C on Si's site with added H near the interface of nitrided SiO2 on 4H-SiC(11-20), 0.9 Å into the 4H-SiC from interface 1; HSE06 (remark: one site in one model; not checked against measurements); binding energy (bound if positive) versus interstitial H at a depth of 6.8 Å in 4H-SiC, Fermi energy at the CBM of 4H-SiC 2.32 eV